{"compound": "lone Mg adatom at a square-microfaceted A step on Rh(111)", "method": "transition-state theory on r2SCAN+rVV10 with PBEsol's prefactor", "remark": "this method missed its lab check on barriers; the slab's magnetism may be an artefact", "rate per path of hopping on the terrace (25 °C) [s⁻¹]": 1e+11}
{"compound": "a single Ag adatom at an A step (with a square microfacet) of Cu(111)", "method": "transition-state theory on PBEsol with r2SCAN+rVV10's prefactor", "remark": "the same calculation in r2SCAN+rVV10 missed its lab check on barriers; only a scale, as the barrier is under 3 kT", "rate per path of hopping on the terrace (25 °C) [s⁻¹]": 1.8e+11, "rate per path of hopping on the terrace (100 °C) [s⁻¹]": 2.6e+11, "rate per path of hopping on the terrace (250 °C) [s⁻¹]": 4.1e+11, "rate per path of hopping on the terrace (400 °C) [s⁻¹]": 5.2e+11}
{"compound": "a single Fe adatom at an A step (with a square microfacet) of Pt(111)", "method": "transition-state theory on RPBE with PBEsol's prefactor", "remark": "the same calculation in r2SCAN+rVV10 missed its lab check on barriers", "rate per path of hopping on the terrace (25 °C) [s⁻¹]": 2.1e+09, "rate per path of hopping on the terrace (100 °C) [s⁻¹]": 9.4e+09, "rate per path of hopping on the terrace (250 °C) [s⁻¹]": 5.1e+10, "rate per path of hopping on the terrace (400 °C) [s⁻¹]": 1.3e+11}